DFT results

interstitial H in amorphous Ga-Zn oxide (Ga:Zn = 1:1), charge +1, as a hydroxyl whose O is bonded to Ga at 1.83 Å, Zn at 2.00 Å, with the next O 1.46 Å from H
functional: r²SCAN
remark: a learned potential made the glass; this method's wavenumbers just missed their lab check
harmonic ν(O-H): 2374 1/cm
r(O–H): 1.035 Å
Bader charge of H: 0.62 e

H_i defect in amorphous In-Ga-Zn oxide, cation ratio In:Ga:Zn = 4:2:3, charge -1, as a hydroxyl whose O is bonded to Zn at 1.93 Å, Zn at 2.20 Å, In at 2.37 Å, with the next O 1.76 Å from H
functional: r²SCAN
remark: a learned potential made the glass; this method's wavenumbers just missed their lab check
harmonic ν(O-H): 3153 1/cm
r(O–H): 0.994 Å
Bader charge of H: 0.61 e

H interstitial defect in amorphous InGaZnO4, cooling rate = 3 K/ps, charge +1, as a hydroxyl whose O is bonded to Ga at 1.95 Å, In at 2.14 Å, with the next O 1.85 Å from H
functional: r²SCAN
remark: a learned potential made the glass; this method's wavenumbers just missed their lab check
harmonic ν(O-H): 3403 1/cm
r(O–H): 0.982 Å
Bader charge of H: 0.61 e

interstitial H in amorphous In2O3, charge +1, as a hydroxyl whose O is bonded to In at 2.16 Å, In at 2.33 Å, In at 2.34 Å, with the next O 2.33 Å from H
functional: r²SCAN
remark: a learned potential made the glass; this method's wavenumbers just missed their lab check
harmonic ν(O-H): 3717 1/cm
r(O–H): 0.967 Å
Bader charge of H: 0.58 e

interstitial H in non-crystalline In-Ga oxide of metal ratio In:Ga = 1:5, charge -1, as a hydroxyl whose O is bonded to Ga at 1.83 Å, with the next O 1.76 Å from H
functional: r²SCAN
remark: a learned potential made the glass; this method's wavenumbers just missed their lab check
harmonic ν(O-H): 3325 1/cm
r(O–H): 0.983 Å
Bader charge of H: 0.59 e

interstitial H in non-crystalline In-Zn oxide of metal ratio In:Zn = 1:3, charge +1, as a hydroxyl whose O is bonded to Zn at 1.98 Å, Zn at 2.09 Å, Zn at 2.13 Å, with the next O 1.51 Å from H
functional: r²SCAN
remark: a learned potential made the glass; this method's wavenumbers just missed their lab check
harmonic ν(O-H): 2518 1/cm
r(O–H): 1.026 Å
Bader charge of H: 0.61 e

H_i defect in amorphous In-Ga-Zn oxide, cation ratio In:Ga:Zn = 4:1:1, charge +1, as a hydroxyl whose O is bonded to In at 2.20 Å, Zn at 2.23 Å, In at 2.33 Å, with the next O 2.45 Å from H
functional: r²SCAN
remark: a learned potential made the glass; this method's wavenumbers just missed their lab check
harmonic ν(O-H): 3619 1/cm
r(O–H): 0.974 Å
Bader charge of H: 0.58 e

interstitial H in amorphous In-Ga-Zn oxide (In:Ga:Zn = 1:1:2), charge +1, as a hydroxyl whose O is bonded to Ga at 1.89 Å, Ga at 1.93 Å, with the next O 1.74 Å from H
functional: r²SCAN
remark: a learned potential made the glass; this method's wavenumbers just missed their lab check
harmonic ν(O-H): 3182 1/cm
r(O–H): 0.993 Å
Bader charge of H: 0.63 e

interstitial H in non-crystalline In-Ga oxide of metal ratio In:Ga = 1:2, charge +1, as a hydroxyl whose O is bonded to Ga at 1.87 Å, Ga at 2.20 Å, Ga at 2.31 Å, with the next O 1.63 Å from H
functional: r²SCAN
remark: a learned potential made the glass; this method's wavenumbers just missed their lab check
harmonic ν(O-H): 2891 1/cm
r(O–H): 1.008 Å
Bader charge of H: 0.62 e

interstitial H in non-crystalline In-Zn oxide of metal ratio In:Zn = 5:1, charge -1, as a hydroxyl whose O is bonded to In at 2.24 Å, In at 2.30 Å, In at 2.32 Å, with the next O 2.41 Å from H
functional: r²SCAN
remark: a learned potential made the glass; this method's wavenumbers just missed their lab check
harmonic ν(O-H): 3611 1/cm
r(O–H): 0.973 Å
Bader charge of H: 0.59 e

interstitial H in non-crystalline In-Ga oxide of metal ratio In:Ga = 2:1, charge -1, as a hydroxyl whose O is bonded to In at 2.18 Å, In at 2.18 Å, with the next O 2.29 Å from H
functional: r²SCAN
remark: a learned potential made the glass; this method's wavenumbers just missed their lab check
harmonic ν(O-H): 3712 1/cm
r(O–H): 0.968 Å
Bader charge of H: 0.57 e

interstitial H in amorphous In-Ga-Zn oxide (In:Ga:Zn = 2:3:1), charge -1, as a hydroxyl whose O is bonded to Zn at 2.01 Å, Ga at 2.16 Å, In at 2.31 Å, with the next O 2.56 Å from H
functional: r²SCAN
remark: a learned potential made the glass; this method's wavenumbers just missed their lab check
harmonic ν(O-H): 3657 1/cm
r(O–H): 0.967 Å
Bader charge of H: 0.52 e

interstitial H in amorphous In-Ga-Zn oxide (In:Ga:Zn = 10:1:1), charge +1, as a hydroxyl whose O is bonded to Zn at 1.99 Å, In at 2.25 Å, In at 2.33 Å, with the next O 1.79 Å from H
functional: r²SCAN
remark: a learned potential made the glass; this method's wavenumbers just missed their lab check
harmonic ν(O-H): 3245 1/cm
r(O–H): 0.988 Å
Bader charge of H: 0.61 e

interstitial H in amorphous In-Zn oxide (In:Zn = 2:1), charge +1, as a hydroxyl whose O is bonded to Zn at 2.02 Å, Zn at 2.09 Å, In at 2.33 Å, with the next O 2.71 Å from H
functional: r²SCAN
remark: a learned potential made the glass; this method's wavenumbers just missed their lab check
harmonic ν(O-H): 3715 1/cm
r(O–H): 0.967 Å
Bader charge of H: 0.54 e

interstitial H in non-crystalline Ga-Zn oxide of metal ratio Ga:Zn = 5:1, charge +1, as a hydroxyl whose O is bonded to Ga at 1.86 Å, Ga at 1.97 Å, with the next O 1.5 Å from H
functional: r²SCAN
remark: a learned potential made the glass; this method's wavenumbers just missed their lab check
harmonic ν(O-H): 2539 1/cm
r(O–H): 1.026 Å
Bader charge of H: 0.65 e

interstitial H in non-crystalline In-Zn oxide of metal ratio In:Zn = 1:5, charge +1, as a hydroxyl whose O is bonded to Zn at 2.06 Å, Zn at 2.07 Å, Zn at 2.09 Å, with the next O 2.47 Å from H
functional: r²SCAN
remark: a learned potential made the glass; this method's wavenumbers just missed their lab check
harmonic ν(O-H): 3668 1/cm
r(O–H): 0.970 Å
Bader charge of H: 0.56 e

interstitial H in non-crystalline In-Ga oxide of metal ratio In:Ga = 1:1, charge +1, as a hydroxyl whose O is bonded to Ga at 1.96 Å, In at 2.09 Å, with the next O 1.6 Å from H
functional: r²SCAN
remark: a learned potential made the glass; this method's wavenumbers just missed their lab check
harmonic ν(O-H): 2847 1/cm
r(O–H): 1.008 Å
Bader charge of H: 0.64 e

H_i defect in amorphous In-Ga-Sn oxide, cation ratio In:Ga:Sn = 4:1:1, charge +1, as a hydroxyl whose O is bonded to Ga at 1.90 Å, In at 2.12 Å, with the next O 1.88 Å from H
functional: r²SCAN
remark: a learned potential made the glass; this method's wavenumbers just missed their lab check
harmonic ν(O-H): 3397 1/cm
r(O–H): 0.982 Å
Bader charge of H: 0.61 e

interstitial H in amorphous In-Ga-Zn oxide (In:Ga:Zn = 2:2:1), charge +1, as a hydroxyl whose O is bonded to Ga at 1.89 Å, In at 2.17 Å, with the next O 1.72 Å from H
functional: r²SCAN
remark: a learned potential made the glass; this method's wavenumbers just missed their lab check
harmonic ν(O-H): 3145 1/cm
r(O–H): 0.994 Å
Bader charge of H: 0.62 e

H_i defect in amorphous In-Ga-Zn oxide, cation ratio In:Ga:Zn = 2:1:1, charge -1, as a hydroxyl whose O is bonded to Zn at 2.03 Å, In at 2.12 Å, In at 2.59 Å, with the next O 2.32 Å from H
functional: r²SCAN
remark: a learned potential made the glass; this method's wavenumbers just missed their lab check
harmonic ν(O-H): 3580 1/cm
r(O–H): 0.975 Å
Bader charge of H: 0.59 e

H_i defect in amorphous In-Ga-Zn oxide, cation ratio In:Ga:Zn = 5:1:3, charge +1, as a hydroxyl whose O is bonded to In at 2.09 Å, In at 2.15 Å, with the next O 1.69 Å from H
functional: r²SCAN
remark: a learned potential made the glass; this method's wavenumbers just missed their lab check
harmonic ν(O-H): 2996 1/cm
r(O–H): 1.002 Å
Bader charge of H: 0.62 e

interstitial H in amorphous In-Si oxide (In:Si = 5:1), charge +1, as a hydroxyl whose O is bonded to In at 2.18 Å, In at 2.26 Å, In at 2.29 Å, with the next O 1.76 Å from H
functional: r²SCAN
remark: a learned potential made the glass; this method's wavenumbers just missed their lab check
harmonic ν(O-H): 3396 1/cm
r(O–H): 0.981 Å
Bader charge of H: 0.62 e

H_i defect in amorphous In-Ga-Zn oxide, cation ratio In:Ga:Zn = 3:1:2, charge +1, as a hydroxyl whose O is bonded to In at 2.20 Å, In at 2.23 Å, In at 2.27 Å, with the next O 1.68 Å from H
functional: r²SCAN
remark: a learned potential made the glass; this method's wavenumbers just missed their lab check
harmonic ν(O-H): 3042 1/cm
r(O–H): 0.999 Å
Bader charge of H: 0.62 e

H_i defect in amorphous In-Ga-Zn oxide, cation ratio In:Ga:Zn = 2:1:3, charge -1, as a hydroxyl whose O is bonded to Ga at 1.89 Å, Zn at 1.95 Å, with the next O 1.7 Å from H
functional: r²SCAN
remark: a learned potential made the glass; this method's wavenumbers just missed their lab check
harmonic ν(O-H): 3260 1/cm
r(O–H): 0.985 Å
Bader charge of H: 0.61 e